According to DFT-r2SCAN, MgBi2O6 (P42/mnm) (-0.5% biaxial strain in the (001) plane) has a strain normal to the (001) plane of 0.358 %.